DFT results

We ran r²SCAN on an Os atom occupying a Hf lattice site (Os_Hf) in monoclinic HfO2 (net spin 1 μB at charge -1 and 0 μB at charge -2) (remark: such energies were too low in their lab check) and found that its vertical photoionization energy for electron emission from charge state -2 is 1.86 eV.